Crystal	System	Functional	Remark	Result
amorphous In-Zn-O with In:Zn = 1:5	Zn atom (bonded to 4 O; 3.47 Å from the defect) at interstitial H (charge -1; as H on metal; nearest metals Zn at 1.7 Å, Zn at 1.7 Å, Zn at 2.9 Å, Zn at 3.1 Å and Zn at 3.2 Å)	HSE06 on r2SCAN geometries	such values missed their lab check; a learned potential made the glass; usually not the lowest form at this charge; the sign means little, as η is near 1	C_Q (e²qQ/h) of ⁶⁷Zn -17.6 MHz
amorphous Ga-Zn-O with Ga:Zn = 1:5	Zn atom (bonded to 4 O; 3.49 Å from the defect) at interstitial H (charge -1; as a hydroxyl; nearest metals Zn at 2.4 Å, Zn at 2.6 Å, Zn at 2.7 Å, Zn at 2.7 Å and Zn at 2.7 Å)	DFT (r2SCAN)	such values missed their lab check; a learned potential made the glass; metals trap two of the electrons, and in HSE06 such forms are almost never as stable as charge +1; includes a lasting rearrangement of the glass	C_Q (e²qQ/h) of ⁶⁷Zn 37.3 MHz; electric-field-gradient (EFG) asymmetry η 0.35
amorphous 2:1:3 indium-gallium-zinc oxide	Zn atom (bonded to 4 O; 3.67 Å from the defect) at an O vacancy holding one H (charge +1; as H on metal; the missing O was bonded to 1 In, 1 Ga and 2 Zn; nearest metals Zn at 1.8 Å, Zn at 1.9 Å, In at 2.2 Å, Ga at 2.3 Å and Zn at 3.4 Å)	LAK on r2SCAN geometries	such values missed their lab check; a learned potential made the glass	C_Q (e²qQ/h) of ⁶⁷Zn -29.8 MHz
amorphous In-Zn-O with In:Zn = 1:2	Zn atom (bonded to 4 O at 1.96 to 2.01 Å) (the lower in coupling of 2 such), defect-free, quenched sample 6	DFT (r2SCAN)	such values missed their lab check; a learned potential made the glass	C_Q (e²qQ/h) of ⁶⁷Zn -10.4 MHz; electric-field-gradient (EFG) asymmetry η 0.49
InGaZnO4 quenched into the amorphous state at 3 K ps⁻¹	Zn atom (bonded to 5 O; 3.18 Å from the defect) at an O vacancy (charge +2; the missing O was bonded to 2 In and 1 Ga; nearest metals Ga at 2.3 Å, In at 2.5 Å, Zn at 2.6 Å, In at 2.9 Å and Zn at 3.2 Å)	DFT (r2SCAN)	such values missed their lab check; a learned potential made the glass; includes a lasting rearrangement of the glass	C_Q (e²qQ/h) of ⁶⁷Zn 21.1 MHz; electric-field-gradient (EFG) asymmetry η 0.82
amorphous 1:3:6 indium-gallium-zinc oxide	Zn atom (bonded to 4 O; 3.91 Å from the defect) at interstitial H (charge -1; as H on metal; nearest metals Zn at 1.7 Å, Zn at 1.8 Å, Zn at 1.9 Å, Zn at 2.4 Å and Ga at 3.1 Å)	DFT (r2SCAN)	such values missed their lab check; a learned potential made the glass; usually not the lowest form at this charge; includes a lasting rearrangement of the glass	C_Q (e²qQ/h) of ⁶⁷Zn -17.2 MHz; electric-field-gradient (EFG) asymmetry η 0.78
amorphous In-Zn-O with In:Zn = 1:3	Zn atom (bonded to 4 O at 1.92 to 2.00 Å), defect-free, quenched sample 6	HSE06 on r2SCAN geometries	such values missed their lab check; a learned potential made the glass	C_Q (e²qQ/h) of ⁶⁷Zn -16.8 MHz
amorphous Ga-Zn-O with Ga:Zn = 1:2	Zn atom (bonded to 3 O; to 4 O without the defect; 1.63 Å from the defect) at an O vacancy with one H 3.9 Å away (charge -1; as H on metal; the missing O was bonded to 4 Zn; the metals nearest to the vacant site are Zn at 1.6 Å, Zn at 1.8 Å, Zn at 1.9 Å, Zn at 2.1 Å and Zn at 2.9 Å)	HSE06 on r2SCAN geometries	such values missed their lab check; a learned potential made the glass; it may ionize in a larger cell; metals trap two of the electrons, and in HSE06 such forms are almost never as stable as charge +1	C_Q (e²qQ/h) of ⁶⁷Zn -14.3 MHz